DFT results

compound; symmetry; theory; result
Li2Ac3Tl4; C2/m; r²SCAN; "principal component of the electric field gradient at the lithium site 0.21 ×10²¹ V/m²; EFG asymmetry parameter η at the Li site 0.16; magnitude of e²qQ/h at the Li site 0.202 MHz; frequency of the uppermost Li NQR line 0.101 MHz"
C6H20N3O8P; P21; r2SCAN+rVV10; "principal component of the electric field gradient at the phosphorus site 4.54 ×10²¹ V/m²; EFG asymmetry parameter η at the P site 0.26"
NaTl2PaSe4; P2/m; r2SCAN+rVV10; "principal component of the electric field gradient at the sodium site -0.24 ×10²¹ V/m²; EFG asymmetry parameter η at the Na site 0.77; magnitude of e²qQ/h at the Na site 0.609 MHz; frequency of the uppermost Na NQR line 0.333 MHz; principal component of the electric field gradient at the protactinium site -22.7 ×10²¹ V/m²; EFG asymmetry parameter η at the Pa site 0.92"
Mg3ZrRh4; R-3m; r²SCAN; "principal component of the electric field gradient at the zirconium site 0.39 ×10²¹ V/m²; EFG asymmetry parameter η at the Zr site 0.00; magnitude of e²qQ/h at the Zr site 1.66 MHz; frequency of the uppermost Zr NQR line 0.499 MHz"
Lu2(CN2)3; R-3c; r²SCAN; "principal component of the electric field gradient at the lutetium site -2.20 ×10²¹ V/m²; EFG asymmetry parameter η at the Lu site 0.00; magnitude of e²qQ/h at the Lu site 186 MHz; frequency of the uppermost Lu NQR line 39.8 MHz; principal component of the electric field gradient at the carbon site -4.22 ×10²¹ V/m²; EFG asymmetry parameter η at the C site 0.15"
Ag2InSnTe4; I-42m; r2SCAN+rVV10; "principal component of the electric field gradient at the silver site -0.64 ×10²¹ V/m²; EFG asymmetry parameter η at the Ag site 0.00; principal component of the electric field gradient at the indium site -1.12 ×10²¹ V/m²; EFG asymmetry parameter η at the In site 0.00; magnitude of e²qQ/h at the In site 20.9 MHz; frequency of the uppermost In NQR line 3.48 MHz"
Y5In2O; Pnma; r²SCAN; "principal component of the electric field gradient at the oxygen site 1.33 ×10²¹ V/m²; EFG asymmetry parameter η at the O site 0.31; magnitude of e²qQ/h at the O site 0.826 MHz; frequency of the uppermost O NQR line 0.243 MHz"
Ta4W3Mo; Pmmm; r²SCAN; "principal component of the electric field gradient at the molybdenum site 0.81 ×10²¹ V/m²; EFG asymmetry parameter η at the Mo site 0.05; magnitude of e²qQ/h at the Mo site 0.430 MHz; frequency of the uppermost Mo NQR line 0.129 MHz"
Ba3CeScS6; R-3c; r2SCAN+rVV10; "principal component of the electric field gradient at the barium site 5.44 ×10²¹ V/m²; EFG asymmetry parameter η at the Ba site 0.30; magnitude of e²qQ/h at the Ba site 31.0 MHz; frequency of the uppermost Ba NQR line 15.7 MHz; principal component of the electric field gradient at the scandium site -0.96 ×10²¹ V/m²; EFG asymmetry parameter η at the Sc site 0.00"
Ba2Cu2TeSeF2; P4mm; r²SCAN; "principal component of the electric field gradient at the copper site -0.63 ×10²¹ V/m²; EFG asymmetry parameter η at the Cu site 0.79; magnitude of e²qQ/h at the Cu site 3.36 MHz; frequency of the uppermost Cu NQR line 1.85 MHz; principal component of the electric field gradient at the tellurium site 2.56 ×10²¹ V/m²; EFG asymmetry parameter η at the Te site 0.00"
BaSr2LaPd; P4/mmm; r²SCAN; "principal component of the electric field gradient at the palladium site 16.1 ×10²¹ V/m²; EFG asymmetry parameter η at the Pd site 0.00; magnitude of e²qQ/h at the Pd site 257 MHz; frequency of the uppermost Pd NQR line 77.2 MHz"
Ba2LaTe3; P-3m1; r2SCAN+rVV10; "principal component of the electric field gradient at the barium site -1.57 ×10²¹ V/m²; EFG asymmetry parameter η at the Ba site 0.00; magnitude of e²qQ/h at the Ba site 8.94 MHz; frequency of the uppermost Ba NQR line 4.47 MHz; principal component of the electric field gradient at the lanthanum site 1.05 ×10²¹ V/m²; EFG asymmetry parameter η at the La site 0.00"
Li2PbCdF8; Cmmm; r²SCAN; "principal component of the electric field gradient at the lithium site -0.027 ×10²¹ V/m²; EFG asymmetry parameter η at the Li site 0.10; magnitude of e²qQ/h at the Li site 0.026 MHz; frequency of the uppermost Li NQR line 0.013 MHz; principal component of the electric field gradient at the lead site 21.3 ×10²¹ V/m²; EFG asymmetry parameter η at the Pb site 0.89"
ordered RhGe0.75Si0.25; Pm; r²SCAN; "principal component of the electric field gradient at the silicon site -3.31 ×10²¹ V/m²; EFG asymmetry parameter η at the Si site 0.21"
LiFeW2O8; C2/c; r2SCAN+U; "principal component of the electric field gradient at the tungsten site 22.3 ×10²¹ V/m²; EFG asymmetry parameter η at the W site 0.26"
AlTi2V2S8; Imm2; r²SCAN; "principal component of the electric field gradient at the aluminum site 0.53 ×10²¹ V/m²; EFG asymmetry parameter η at the Al site 0.91; magnitude of e²qQ/h at the Al site 1.89 MHz; frequency of the uppermost Al NQR line 0.506 MHz; principal component of the electric field gradient at the titanium site -2.05 ×10²¹ V/m²; EFG asymmetry parameter η at the Ti site 0.41"
Ca2GaSi3; Fmmm; r²SCAN; "principal component of the electric field gradient at the gallium site -0.41 ×10²¹ V/m²; EFG asymmetry parameter η at the Ga site 0.33; magnitude of e²qQ/h at the Ga site 1.71 MHz; frequency of the uppermost Ga NQR line 0.869 MHz"
Hf3TiP4; P3m1; r²SCAN; "principal component of the electric field gradient at the titanium site -2.00 ×10²¹ V/m²; EFG asymmetry parameter η at the Ti site 0.00; magnitude of e²qQ/h at the Ti site 12.0 MHz; frequency of the uppermost Ti NQR line 2.56 MHz"
Ba8IrPt2Ag; P2/m; r²SCAN; "principal component of the electric field gradient at the silver site 4.61 ×10²¹ V/m²; EFG asymmetry parameter η at the Ag site 0.48"
Zr2VAu; P4/mmm; r²SCAN; "principal component of the electric field gradient at the zirconium site 0.88 ×10²¹ V/m²; EFG asymmetry parameter η at the Zr site 0.00; magnitude of e²qQ/h at the Zr site 3.76 MHz; frequency of the uppermost Zr NQR line 1.13 MHz; principal component of the electric field gradient at the vanadium site 3.50 ×10²¹ V/m²; EFG asymmetry parameter η at the V site 0.00"
Ca2YbCu2O4Cl2; I4/mmm; r2SCAN+U; "principal component of the electric field gradient at the chlorine site -0.65 ×10²¹ V/m²; EFG asymmetry parameter η at the Cl site 0.05; magnitude of e²qQ/h at the Cl site 1.29 MHz; frequency of the uppermost Cl NQR line 0.643 MHz"
Ru4ZnSi3; P4/mmm; r²SCAN; "principal component of the electric field gradient at the ruthenium site -1.50 ×10²¹ V/m²; EFG asymmetry parameter η at the Ru site 0.39; magnitude of e²qQ/h at the Ru site 16.7 MHz; frequency of the uppermost Ru NQR line 4.88 MHz; principal component of the electric field gradient at the zinc site -0.37 ×10²¹ V/m²; EFG asymmetry parameter η at the Zn site 0.00"
Mg3Pt2Ga; Ibam; r²SCAN; "principal component of the electric field gradient at the gallium site -2.64 ×10²¹ V/m²; EFG asymmetry parameter η at the Ga site 0.32; magnitude of e²qQ/h at the Ga site 10.9 MHz; frequency of the uppermost Ga NQR line 5.55 MHz"
Ni2MnSe4; C2/m; r²SCAN; "principal component of the electric field gradient at the nickel site -1.34 ×10²¹ V/m²; EFG asymmetry parameter η at the Ni site 0.28; magnitude of e²qQ/h at the Ni site 5.23 MHz; frequency of the uppermost Ni NQR line 2.65 MHz; principal component of the electric field gradient at the manganese site -1.27 ×10²¹ V/m²; EFG asymmetry parameter η at the Mn site 0.22"